Calculated properties

r2SCAN gives a (011̄8) slab of Mn₃Fe₂ (space group R3̄m) a surface energy σ of 1.86 J m⁻².

r2SCAN gives the (0001) surface of ZrTi2 (space group P6/mmm) a surface energy σ of 1.97 J m⁻².

r2SCAN predicts that a (112̄2) slab of ZrTi₃ (space group P6₃/mmc) has a surface energy σ of 2.12 J m⁻².

r²SCAN+rVV10 predicts that a (010) slab of BaAg₂SnS₄ (space group I222) has a surface energy σ of 0.44 J m⁻².

r2SCAN gives a (010) slab of Ba₈Sr₇Bi₈In₈TiO₄₈ (space group P1) (remark: may be polar) a surface energy σ of 0.95 J m⁻².

r2SCAN gives a (211) slab of ScRh₃ (space group Pm3̄m) a surface energy σ of 2.26 J m⁻².

r2SCAN gives a (101̄0) slab of Ba₂₄MnZr₅O₃₆ (space group P3̄) a surface energy σ of 0.77 J m⁻².

RPBE predicts that a (100) slab of Pd₅S₂ (space group C2/c) has a surface energy σ of 0.30 J m⁻².